Relaxed structures from a DFT study of the aqueous cleavage of the Si-Ge bond of Si(OH)-Ge at a corner of a ten-atom cage cut from silicon and capped with H, as on a (111) face, with Si elsewhere (a cluster model of SiGe) by HF; 3 further explicit waters

They can include metastable forms and fragments. Learned potentials proposed many of the starting structures.

The reactants' complex (1 F, 1 Ge, 23 H, 4 O and 9 Si atoms, singlet), relaxed in B3LYP-D4 in a continuum of water:
38
pbc="F F F"
O -1.165 2.301 -0.144
Si -0.159 0.977 -0.349
Si -0.718 -0.02 -2.397
Si 0.672 -1.873 -2.789
Si 2.909 -1.165 -2.834
Si 3.488 -0.22 -0.765
Si 3.21 -1.827 0.923
Si 0.976 -2.538 0.984
Si 0.404 -3.472 -1.09
Ge -0.46 -0.659 1.386
Si 2.101 1.63 -0.351
F -2.892 2.36 3.63
O -0.92 3.559 2.184
O -3.852 1.807 -0.265
O -4.009 0.801 2.19
H -1.065 2.803 0.717
H -0.562 0.964 -3.505
H -2.145 -0.449 -2.367
H 0.313 -2.479 -4.105
H 3.797 -2.326 -3.123
H 3.101 -0.163 -3.92
H 4.911 0.227 -0.8
H 3.597 -1.249 2.24
H 4.106 -2.987 0.654
H 0.796 -3.553 2.063
H 1.271 -4.648 -1.381
H -1.009 -3.944 -1.061
H -0.161 -0.044 2.772
H -1.925 -1.16 1.408
H 2.446 2.235 0.967
H 2.327 2.667 -1.397
H -1.587 3.137 2.771
H -3.369 1.681 3.009
H -0.062 3.35 2.586
H -3.991 1.142 -0.957
H -2.887 2.019 -0.303
H -3.504 -0.03 2.17
H -3.982 1.146 1.248

The products' complex (1 F, 1 Ge, 23 H, 4 O and 9 Si atoms, singlet), relaxed in B3LYP-D4 in a continuum of water:
38
pbc="F F F"
O -1.914 -0.418 -2.407
Si -1.799 -0.928 -0.848
Si -2.4 0.861 0.569
Si -1.662 0.533 2.782
Si -1.105 -1.719 3.141
Si 0.733 -2.317 1.809
Si 2.566 -0.933 2.301
Si 2.053 1.331 1.963
Si 0.186 1.9 3.266
Ge 1.589 1.715 -0.351
Si 0.16 -2.2 -0.473
F -3.001 -2.027 -0.594
O -0.968 2.119 -3.2
O -0.359 -1.425 -4.273
O 1.271 0.762 -4.099
H 0.397 0.835 -0.769
H -3.89 0.918 0.564
H -1.889 2.148 0.03
H -2.775 0.913 3.7
H -2.27 -2.586 2.808
H -0.772 -1.927 4.578
H 1.118 -3.725 2.115
H 2.957 -1.142 3.724
H 3.723 -1.327 1.448
H 3.216 2.172 2.369
H -0.182 3.325 3.036
H 0.533 1.745 4.707
H 2.784 1.327 -1.247
H 1.206 3.182 -0.628
H -0.142 -3.578 -0.957
H 1.294 -1.674 -1.276
H -1.398 1.304 -2.859
H -1.368 -0.879 -3.116
H -0.775 2.642 -2.406
H 0.339 -0.72 -4.24
H 0.094 -2.251 -4.042
H 1.906 0.708 -3.369
H 0.543 1.336 -3.755

An intermediate (1 F, 1 Ge, 23 H, 4 O and 9 Si atoms, singlet), relaxed in B3LYP-D4 in a continuum of water:
38
pbc="F F F"
O 1.279 -0.044 2.443
Si 0.074 0.264 1.246
Si -0.453 -1.491 -0.231
Si -1.451 -0.754 -2.23
Si -2.997 0.95 -1.769
Si -1.901 2.85 -0.938
Si -0.24 3.534 -2.447
Si 1.319 1.797 -2.63
Si 0.199 0.038 -3.696
Ge 1.938 1.075 -0.413
Si -0.932 2.388 1.157
F -1.119 -0.313 2.441
O 2.311 -3.906 1.493
O -1.109 -2.73 3.6
O 1.417 -2.426 3.408
H 1.411 -1.464 3.055
H 0.798 -2.224 -0.595
H -1.363 -2.509 0.374
H -2.173 -1.905 -2.852
H -3.744 1.302 -3.01
H -3.997 0.468 -0.773
H -2.903 3.944 -0.762
H 0.402 4.776 -1.926
H -0.85 3.872 -3.766
H 2.466 2.244 -3.479
H -0.421 0.473 -4.981
H 1.136 -1.078 -4.012
H 2.8 2.273 0.122
H 3.043 -0.005 -0.693
H -1.994 2.578 2.191
H 0.098 3.437 1.418
H 1.779 -3.016 2.656
H 2.043 -3.529 0.638
H 3.282 -3.931 1.464
H -1.29 -1.842 3.214
H -1.454 -2.699 4.507
H 0.422 -2.655 3.548
H 2.174 0.258 2.226

An intermediate (1 F, 1 Ge, 23 H, 4 O and 9 Si atoms, singlet), relaxed in B3LYP-D4 in a continuum of water:
38
pbc="F F F"
O 1.51 2.934 0.304
Si 0.875 2.145 -0.999
Si -1.318 1.369 -0.594
Si -1.867 -0.667 -1.636
Si -0.514 -0.991 -3.522
Si 1.716 -1.261 -2.847
Si 1.854 -3.1 -1.388
Si 0.583 -2.722 0.542
Si -1.644 -2.46 -0.136
Ge 1.307 -0.686 1.651
Si 2.524 0.773 -1.979
F 0.638 3.328 -2.137
O -0.461 1.085 3.626
O -2.816 0.134 3.194
O -0.166 3.416 2.46
H 0.925 3.137 1.071
H -2.249 2.417 -1.109
H -1.55 1.269 0.869
H -3.293 -0.568 -2.071
H -0.966 -2.202 -4.264
H -0.641 0.173 -4.445
H 2.535 -1.559 -4.062
H 3.288 -3.299 -1.022
H 1.45 -4.305 -2.176
H 0.641 -3.959 1.384
H -2.513 -2.158 1.043
H -2.214 -3.682 -0.777
H 2.869 -0.935 1.5
H 1.151 0.118 0.277
H 3.635 0.547 -1.018
H 3.1 1.529 -3.134
H 0.188 4.091 3.063
H -2.773 -0.53 2.484
H 0.178 0.46 3.087
H -1.408 0.722 3.464
H -3.171 -0.342 3.963
H -1.01 3.777 2.14
H -0.388 1.999 3.194
